Within DFT (r2SCAN), Sr2Mg2Pt [C2/c] is found to have a unscreened plasma energy of free electrons of 2.93 eV, a least unscreened plasma energy over polarisations of 2.42 eV, a lowest plasmon of 8.52 eV, a plasmonic quality −ε1/ε2 at 633 nm of 0.74, a sunlight absorbed by an opaque piece of 37 % and a daylight through a 10 nm film of 42 %.